| crystal | functional | remark | distance to the nearest Ir atom (at the easiest hop's saddle) [Å] | height above the clean surface's outermost atom (at the easiest hop's saddle) [Å] | Bader charge (at the easiest hop's saddle) [e] | magnitude of its Hirshfeld spin moment (at the easiest hop's saddle) [μB] |
|---|---|---|---|---|---|---|
| isolated silver adatom on the (111) surface of iridium subjected to 1.5% tensile biaxial strain | r²SCAN+rVV10 | the program warned about an electronic state | 2.65 | 2.23 | 0.25 | 0.00 |